Calculated properties

optB86b-vdW run on Na2LiTaS4 (space group P-42m) finished: formation energy = -1.19 eV per atom
DFT-HSE06 run on In2Ag6Ca3Sr (space group R3m, rhombohedral) finished: formation energy = -0.31 eV per atom
r2SCAN+D3(BJ)-ATM run on Zn3MgS3Se (space group R3m, rhombohedral) (remark: doubtful: it includes the strain energy of another functional's geometry) finished: formation energy = -1.14 eV per atom
DFT-HSE06 run on BiTi3 (space group P63/mmc, hexagonal) finished: formation energy = -0.11 eV per atom